DFT results

Compound & Space group & measured & Method & Density [g/cm³] & Energy above competing phases [meV/atom] & Cohesive energy [eV/atom] \\
\hline
TiGe53 & F-43m & - & r2SCAN & 5.22 & 52 & 3.87 \\
kyanite (Al2SiO5) & P-1 & density = 3.68 g/cm³ (kyanite, 298 K) & r2SCAN & 3.67 & -6 & 6.46 \\